Simulation summary

With r²SCAN, we obtain for O_i near the interfaces of Hf0.5Zr0.5O2 with a SiO2 interlayer on Si(001) (interface 1: SiO2/top Si(001) face, depth into amorphous SiO2: 0.9 Å, bonded neighbors: 2 Si (charge +1), 2 Si (charge -2)) (remark: one site in one model; a metastable level in HSE06; its rebonding leaves an atom further out short of a bond; the defect moves or rebonds away from this site; not converged with the cell's size; the same calculation in HSE06 missed its lab check) a 0/-1 CTL with respect to the VBM of Si of 0.58 eV.
With PBE0-D3(BJ) on r2SCAN+rVV10 geometries, we obtain for the reaction Si-O + HBr → Si-Br + H-O of one molecule with one Si-O bond in amorphous HfSiO4 (at one 1.6 Å bond picked for a low transition state and for a low product, with the attacked Si bonded to 4 O, and the leaving O to 2 Si at an angle of 130° to the bond) (remark: not checked against measurements; a learned potential made the glass; other bonds change too; the search is unsure in glasses with a metal) an encounter complex energy relative to the infinitely separated molecule and glass of 0.24 eV.
Calculations on an ordered monolayer of the carboxylic acid C13H23F3O2 (R-COOH → RCOO* + ½ H2, R = 12,12,12-trifluorododecyl) on pristine TiN(100) with BEEF-vdW on rev-vdW-DF2 geometries (remark: not checked against measurements; a small difference, which magnifies errors) yield an energy change per molecule added on taking the packing density from 3.20 to 3.74 per nm² (negative if energy is released) of -2.8 eV and an energy change per molecule added on taking the packing density from 3.74 to 4.48 per nm² (negative if energy is released) of -3.1 eV.
With rev-vdW-DF2, we obtain for the reaction Ni(tmeda)Cl2(g) + 3 Al(CH3)3(g) → NiAl(s) + 2 Al(CH3)2Cl(g) + tmeda(g) + 5 CH3(g) (tmeda: tetramethylethylenediamine) (remark: this method missed its lab check, putting depositions too far uphill) a reaction energy without zero-point or thermal corrections of 5.89 eV, a ΔG_rxn (200 °C, each gas at 1 bar) of 2.57 eV, a ΔG_rxn (300 °C, each gas at 1 bar) of 1.98 eV and a ΔG_rxn (400 °C, each gas at 1 bar) of 1.41 eV.